Computed values

SevenNet-0 (machine-learned potential) gives NbMo2 (Fmmm) a bulk modulus of 216 GPa.
DFT (PBEsol) predicts that the (110) surface plane of ordered CuIn0.5Al1.5 (Fmm2, no. 42) (8.6 Å film) has a surface energy of 1.1 J/m².
PBE+D3(BJ) gives a sheet of Sb2SSeTe (R3m) (2 layers) (remark: doubtful) an electron affinity of 5.5 eV.
r2SCAN+D3(BJ)-ATM gives Vac_{Zr}⁰ in ordered SrZr0.5Ti0.5O3 (I4/m, no. 87) (40-atom cell) a net spin moment of the cell of 4 μB and a largest spin moment on one atom of 0.632 μB.
LDA (VWN) gives Ni3Co3Pt2 (C2/m, no. 12) a density of states within about 0.4 eV of the Fermi level of 1.320 states/eV per atom, a spin polarisation near the Fermi level of -61.07 % and a largest spin moment on one atom of 1.689 μB.
DFT (PBEsol) predicts that ordered Ge0.9Si0.1 (I-4m2, no. 119) has a theoretical widest gap near the Fermi level of 0.220 eV and a theoretical gap between filled and empty levels of 0.220 eV.
DFT (LDA) gives the (0001) surface plane of gray antimony (Sb) (18.4 Å film) a work function of 4.6 eV. As measured, Sb (R-3m) has a work function of 4.7 eV.
DFT (PBE) gives MoTa3W2Nb4 (Amm2, no. 38) a formation energy of 0.0 eV per atom.